First-principles data

We ran ωB97M-V//ωB97X-D3(BJ) on the gas-phase dissociative ionization e⁻ + Mo(NtBu)2H2 → Mo(NtBu)H2⁺ + NtBu + 2 e⁻ (remark: not checked against measurements; the double hybrid and the other functionals disagree) and found that its reaction threshold energy from thermochemistry at 0 K is 11.71 eV.